{"formula": "Sr2NiMoO6", "sg": "I4/m", "case": "(001) surface, on: cation", "xc": "r2SCAN meta-GGA", "cation-site NH3 adsorption energy [eV]": -1.15}
{"formula": "BaSrSiS4", "sg": "P2_1/c", "xc": "HSE06 hybrid DFT", "computed bandgap energy [eV]": 4.08}
{"formula": "Rb2NiAs2", "sg": "Cmcm", "case": "neutral Ni vacancy", "xc": "r2SCAN meta-GGA", "vacancy-induced change in total magnetic moment [μ_B]": 0.00}
{"formula": "CoPd6Cu", "sg": "Fm-3m", "xc": "r2SCAN meta-GGA", "shear elastic modulus [GPa]": 53, "modulus of elasticity [GPa]": 144}